[AM05] Cu2Sb in P4/nmm, neutral Sb vacancy, 24-atom cell: average DOS within approximately ±0.4 eV of the Fermi level = 0.319 states/eV per atom
[r²SCAN+D3(BJ)] TiSnS2Te2 in P3m1, Sb substituting for Sn, 1 in 4: average DOS within approximately ±0.4 eV of the Fermi level = 0.400 states/eV per atom
[r²SCAN+D3(BJ)] Mo3ReS7Te in P3m1, #156, neutral F at an interstitial site (F(i)), 36-atom host supercell: average DOS within approximately ±0.4 eV of the Fermi level = 0.127 states/eV per atom
[r2SCAN] ordered Zr0.75Ti0.25C in Pm-3m, #221, neutral missing Zr atom (V(Zr)), 32-atom host supercell: average DOS within approximately ±0.4 eV of the Fermi level = 0.247 states/eV per atom
[optB88-vdW] Si4Ge3C in P-43m, #215: average DOS within approximately ±0.4 eV of the Fermi level = 0.086 states/eV per atom
[SCAN] BaMoO3 in Cmmm, #65, at a (110) biaxial strain of +2%, indices referred to the ordered structure's axes: average DOS within approximately ±0.4 eV of the Fermi level = 0.410 states/eV per atom
[vdW-DF-cx] ThCoSi3 in I4mm, #107, As atom occupying a Si lattice site (As(Si)) (5-fold site), site fraction 1/15 (remark: doubtful: the average over energy may be far from the value at the Fermi level itself, and can even change the other way): average DOS within approximately ±0.4 eV of the Fermi level = 0.389 states/eV per atom
[LDA] Mg6AuAg in P4/mmm, neutral Mg-on-Au antisite, 32-atom cell: average DOS within approximately ±0.4 eV of the Fermi level = 0.362 states/eV per atom
[PBE+D3(BJ)] TiSnTe4 in P2/m, #10, neutral missing Ti atom (V(Ti)), 24-atom host supercell: average DOS within approximately ±0.4 eV of the Fermi level = 0.635 states/eV per atom
[r2SCAN] WRuN2 in P3m1, #156: average DOS within approximately ±0.4 eV of the Fermi level = 0.484 states/eV per atom
[r²SCAN+SOC] TaW2Mo2N5 in P3m1, #156, neutral missing W atom (V(W)) (site 1 of 2), 40-atom host supercell: average DOS within approximately ±0.4 eV of the Fermi level = 0.380 states/eV per atom
[SCAN] WMo2 in P-3m1, #164, Zr atom occupying a W lattice site (Zr(W)), 25% Zr substitution: average DOS within approximately ±0.4 eV of the Fermi level = 0.492 states/eV per atom
[r2SCAN] α′-CoFe, Ga atom occupying a Fe lattice site (Ga(Fe)), site fraction 1/16: average DOS within approximately ±0.4 eV of the Fermi level = 0.327 states/eV per atom, near-EF spin polarization = -18.21 %, net μ_spin per cell = 72.5 μB, maximum local spin moment = 3.060 μB
[PBE] SrAl4 in I4/mmm, #139, neutral missing Sr atom (V(Sr)), 25-atom host supercell: average DOS within approximately ±0.4 eV of the Fermi level = 0.285 states/eV per atom
[PBEsol] A15 niobium-tin, In atom occupying a Sn lattice site (In(Sn)), site fraction 1/8: average DOS within approximately ±0.4 eV of the Fermi level = 1.182 states/eV per atom
[PBE] PtCoO2 in R-3m, #166, neutral Pt-on-Co antisite (Pt(Co)), 28-atom host supercell (remark: doubtful): average DOS within approximately ±0.4 eV of the Fermi level = 0.309 states/eV per atom
[r²SCAN+D3(BJ)-ATM] TiGeSi in F222, #22, Al atom occupying a Ge lattice site (Al(Ge)), site fraction 1/12: average DOS within approximately ±0.4 eV of the Fermi level = 0.369 states/eV per atom
[PBEsol] Si5C2Ge3 in Cm, B substituting for C (site 1 of 2), 1 in 6: average DOS within approximately ±0.4 eV of the Fermi level = 0.148 states/eV per atom
[PBE] NbWTe4 in P-6m2, neutral Nb-on-Te antisite (next to 3 W), 24-atom cell: average DOS within approximately ±0.4 eV of the Fermi level = 0.510 states/eV per atom
[r2SCAN] Co3Ag3Sb2 in P4mm, #99, Sn atom occupying a Sb lattice site (Sn(Sb)) (13-fold site), 25% Sn substitution: average DOS within approximately ±0.4 eV of the Fermi level = 0.544 states/eV per atom, near-EF spin polarization = -49.14 %, net μ_spin per cell = 9.538 μB, maximum local spin moment = 2.036 μB
[PBEsol] shandite-type Ni3Sn2S2, Sb atom occupying a Sn lattice site (Sb(Sn)) (8-fold site), site fraction 1/8 (remark: doubtful): average DOS within approximately ±0.4 eV of the Fermi level = 0.451 states/eV per atom
[LDA] AgSb2AlTe5 in P3m1, #156, Ge atom occupying an Al lattice site (Ge(Al)), site fraction 1/4: average DOS within approximately ±0.4 eV of the Fermi level = 0.270 states/eV per atom
[PBEsol] Rh2Co7Ag3 in P3m1, #156, Al atom occupying a Co lattice site (Al(Co)) (site 7 of 7), 14.3% Al substitution: average DOS within approximately ±0.4 eV of the Fermi level = 0.956 states/eV per atom, near-EF spin polarization = -49.90 %, net μ_spin per cell = 11.12 μB, maximum local spin moment = 1.821 μB
[PBEsol] Si2CGe in Pmm2, #25, P atom occupying a Si lattice site (P(Si)) (next to 4 Ge), 6.25% P substitution: average DOS within approximately ±0.4 eV of the Fermi level = 0.166 states/eV per atom